- Ni2CuTe4S2 (Cm): r2SCAN+D3(BJ) average distance between Te and its 3 nearest neighbours 2.592 angstrom, average distance between S and its 3 nearest neighbours 2.344 angstrom
- Al2Te2S3 (C2/m): r2SCAN+D3(BJ) average distance between Te and its 3 nearest neighbours 2.670 angstrom
- TiCr2Te5S (Cm): rVV10 average distance between Te and its 3 nearest neighbours 2.756 angstrom, average distance between S and its 3 nearest neighbours 2.396 angstrom
- Cu2ZrTe3 (C2/m): r²SCAN average distance between Te and its 3 nearest neighbours 2.661 angstrom
- Hf2TiSnTe8 (P2/m): r2SCAN+D3(BJ) average distance between Te and its 3 nearest neighbours 2.875 angstrom
- ordered Zr0.5Ti0.5TeSe (P2/m): r2SCAN+D3(BJ) average distance between Te and its 3 nearest neighbours 2.850 angstrom
- ordered AlSiTe0.5Se0.5 (P2/m): r2SCAN+rVV10 average distance between Te and its 3 nearest neighbours 2.644 angstrom, average distance between Se and its 3 nearest neighbours 2.457 angstrom
- ordered PtTe0.75Se1.25 (Pm): PBEsol average distance between Te and its 3 nearest neighbours 2.663 angstrom, average distance between Se and its 3 nearest neighbours 2.552 angstrom
- Pt5PdTe4S8 (P1): r2SCAN+D3(BJ) average distance between Te and its 3 nearest neighbours 2.622 angstrom